{"compound": "HfBaAs2", "space_group": "R-3m, #166", "system": "(11-20) face, film thickness 8.0 Å", "method": "HISS+SOC", "calculated band gap [eV]": 0.95}
{"compound": "CrPbCs2Cl6", "space_group": "I4/m, #87", "system": "substitutional Sb impurity at the Pb site (Sb(Pb)), 1 out of 4", "method": "r²SCAN", "electronic density of states near the Fermi level (within about 0.4 eV) [states/eV per atom]": 0.162, "degree of spin polarisation around E_F [%]": 99.96, "total spin magnetic moment of the cell [Bohr magnetons]": 17, "largest atomic spin magnetic moment [Bohr magnetons]": 3.811}
{"compound": "CuSbS2", "space_group": "C2/c", "system": "(001) surface, 10.6 Å film", "method": "GGA-PBEsol", "electron affinity [eV]": 4.73, "experiment": "CuSbS2 (phase not stated): electron affinity 3.43 eV (measured ionisation energy minus 300 K indirect gap, XPS and optical absorption)"}
{"compound": "Al3Co4Hf", "space_group": "P4/mmm, #123", "system": "neutral Co-on-Hf antisite (Co(Hf)), 32-site supercell, all Δμ = 0 relative to the elemental phases", "method": "PET-OMat-S (machine-learned potential)", "formation energy E_f [eV]": 1.61}
{"compound": "ZnLiRbTe2", "space_group": "I-4m2, #119", "method": "r²SCAN", "atomic volume [Å^3/atom]": 29.9}
{"compound": "Sn2CdPb3Se6", "space_group": "P1, #1", "system": "neutral Cd-on-Pb antisite (Cd(Pb)) (site 3 of 3), 24 atoms/cell", "method": "HSE", "calculated largest spacing between adjacent energy levels near the Fermi level [eV]": 0.884, "calculated energy gap between occupied and unoccupied states [eV]": 0.884}
{"compound": "InHg2AgSeS3", "space_group": "Cm, #8", "method": "PET-MAD-S 1.6 (machine-learned potential)", "heat of formation [eV/atom]": -0.40}
{"compound": "Ta3TiC2Sn2", "space_group": "P3m1, #156", "method": "r2SCAN+SOC", "electronic density of states near the Fermi level (within about 0.4 eV) [states/eV per atom]": 0.463}
{"compound": "Mg3ZnO4", "space_group": "Cm", "system": "Na substituting for Mg (site 1 of 3), 1 in 12", "method": "MACE-MPA-0 (machine-learned potential)", "substitution energy E_sub [eV]": 3.36}
{"compound": "CdPbOCl2", "space_group": "P2_1/c, #14", "system": "(010) face, film thickness 12.1 Å", "method": "HSE", "average nearest-neighbor distance [Å]": 2.349, "extent of the slab's atomic coordinates along the surface normal [Å]": 12.04, "shortest interatomic distance d_min [Å]": 2.210}
{"compound": "Mg3Ni2In2", "space_group": "R-3m", "system": "neutral Ni-on-Mg antisite (14-fold site), 28-atom cell", "method": "optPBE-vdW", "electronic density of states near the Fermi level (within about 0.4 eV) [states/eV per atom]": 0.402}
{"compound": "Ti3CN2", "space_group": "Cmcm, #63", "method": "MACE-MPA-0 (machine-learned potential)", "atomic volume [Å^3/atom]": 9.7}
{"compound": "PdMnP", "space_group": "P-62m, #189", "system": "neutral Mn monovacancy (V(Mn)), 27 atoms/cell", "method": "PBEsol+DMFT", "largest screened d-shell local moment in the paramagnetic phase [Bohr magnetons]": 2.479, "largest instantaneous d-shell magnetic moment [Bohr magnetons]": 2.903}
{"compound": "AlYLa14", "space_group": "P4/mmm, #123", "system": "neutral Al-on-La antisite (Al(La)) (site 1 of 5), 32 atoms/cell", "method": "r²SCAN", "electronic density of states near the Fermi level (within about 0.4 eV) [states/eV per atom]": 1.403}
{"compound": "LaH2Br", "space_group": "C2/m", "method": "HSE06+D3", "unit-cell edge length a [Å]": 6.964, "b lattice parameter [Å]": 4.022, "length of lattice vector c [Å]": 10.94, "density [g/cm³]": 4.898, "average nearest-neighbor distance [Å]": 2.523, "average distance between Br and its 7 nearest neighbours [Å]": 3.110}
{"compound": "SrAs2O6", "space_group": "P6_3/mcm, #193", "system": "(10-11) face, film thickness 7.9 Å", "method": "HSE", "average nearest-neighbor distance [Å]": 1.829, "extent of the slab's atomic coordinates along the surface normal [Å]": 8.269, "shortest interatomic distance d_min [Å]": 1.635}
{"compound": "ZnCsAs", "space_group": "P-6m2, #187", "method": "GGA-PBEsol", "Debye temperature Θ_D from the average sound velocity [K]": 219.7}
{"compound": "PtPd8Te6", "space_group": "Pm, #6", "system": "dopant pair: middle", "method": "HISS", "remark": "doubtful: it includes the strain energy of another functional's geometry", "E_int of the pair (< 0 for attraction) [eV]": -0.004}
{"compound": "Mo2V2S3Se5", "space_group": "P3m1", "method": "r2SCAN+D3(BJ)", "unit-cell edge length a [Å]": 3.261, "length of lattice vector c [Å]": 25.17}
{"compound": "Sn3Pt2MgSr2", "space_group": "Cm, #8", "method": "GGA-PBEsol", "Debye temperature Θ_D from the average sound velocity [K]": 231.5}
{"compound": "CuCa2O2Cl2", "space_group": "I4/mmm, #139", "system": "(100) face, film thickness 5.7 Å", "method": "HSE", "remark": "doubtful", "workfunction [eV]": 4.86}
{"compound": "Au6Si", "space_group": "P4/mmm", "system": "neutral N interstitial, 28-atom cell, Si-rich", "method": "MACE-MPA-0 (machine-learned potential)", "formation energy E_f [eV]": 1.89}
{"compound": "tetragonal InAgSe2", "method": "r²SCAN", "heat of formation [eV/atom]": -0.53, "experiment": "formation enthalpy -241.8 kJ/mol"}
{"compound": "In2Ga4As5Sb", "space_group": "Pm", "system": "Sn substituting for Ga (site 1 of 4), 1 in 8", "method": "r²SCAN", "unit-cell edge length a [Å]": 7.337, "b lattice parameter [Å]": 4.204, "length of lattice vector c [Å]": 10.26, "average distance from the dopant site to its 4 nearest neighbors [Å]": 2.716, "ΔV/V (per-atom volumes) [%]": 2.903}